- monoclinic Ca<sub>2</sub>LaYIr<sub>2</sub>Zn<sub>2</sub> (C2): HSEsol+SOC (remark: doubtful: it includes the strain energy of another functional's geometry) mixing enthalpy with respect to Amm2 CaLaIrZn and Amm2 CaYIrZn 0.541 meV atom⁻¹
- monoclinic Ca<sub>4</sub>LaY<sub>3</sub>Ir<sub>4</sub>Zn<sub>4</sub> (C2): HSEsol+SOC (remark: doubtful: it includes the strain energy of another functional's geometry) mixing enthalpy with respect to Amm2 CaLaIrZn and Amm2 CaYIrZn 1.347 meV atom⁻¹